Simulation summary

copper (110) surface, bare before adsorption, with 22.3 × 10¹⁴ O atoms/cm² adsorbed, lateral cell area of 0.72 nm² by r²SCAN+rVV10 (remark: a rebuilt layer, which a real surface needn't reach; from a provisional projection; r2SCAN+rVV10's magnetism here may be an artefact) -> average O-Cu ICOHP for added O bonded to 4 Cu (at least one of them more than 0.6 Å above the O) -2.15 eV, mean ICOBI per O–Cu bond for added O coordinated to 4 Cu and lying more than 0.6 Å below at least one of them 0.26